DFT results

Formula; Symmetry; Functional; Remark; Energy of mixing from Al2NP and Ga2NP in the R3m structure [meV/atom]
triclinic AlGaNP; P1; optB86b-vdW; doubtful: it includes the strain energy of another functional's geometry; -19.28